With PBEsol+SOC, we obtain for Cr2YGeSi [I4mm] (remark: not the ground state) a theoretical E_g of 0.00 eV. Calculations on BaNaSb [P4/nmm] (in the NaBaAs lattice) with HSE yield a theoretical E_g of 0.64 eV.